{"formula": "a-InGaZnO₄ (cooling rate 3 K/ps)", "case": "In atom (neighbours O at 2.05, 2.14, 2.15, 2.15 and 2.31 Å; nearest metal Zn at 2.97 Å; 2.11 Å from the defect) with the most spin in its sphere at an O vacancy with one H 2.5 Å away (charge 0; as H on metal; the missing O was bonded to 3 In; the metals nearest to the vacant site are In at 2.1 Å, In at 2.1 Å, In at 2.2 Å, Zn at 2.9 Å and Ga at 3.5 Å)", "xc": "r2SCAN", "remark": "not checked against measurements; a learned potential made the glass; it may ionize in a larger cell; this method's Ga and In couplings were 30 to 70% too small in two measured radicals; the isotropic part lacks core polarization; this form is never the stable one in HSE06", "isotropic hyperfine parameter a for In-115 [MHz]": 1143, "weakest principal hyperfine coupling to the indium-115 nucleus [MHz]": 1098, "¹¹⁵In A-tensor principal value (middle by absolute value) [MHz]": 1100, "principal ¹¹⁵In hyperfine coupling constant of greatest magnitude [MHz]": 1230}